Computed values

| Compound | Symmetry | Theory | Result |
|---|---|---|---|
| CdSe$_{2}$O$_{5}$ | C2/c, #15 | r²SCAN | mean Bader charge on cadmium atoms 1.44 e; mean Bader charge on selenium atoms 2.09 e; mean Bader charge on oxygen atoms -1.12 e |
| Ba$_{2}$Zn$_{2}$GeSi | P$\bar{6}$m2, #187 | r²SCAN | 4p orbital population per Ge atom (occupied states) 4.2; occupied Ge 4p band centre relative to E$_{F}$ -1.76 eV; 3p orbital population per Si atom (occupied states) 4.2; occupied Si 3p band centre relative to E$_{F}$ -1.74 eV |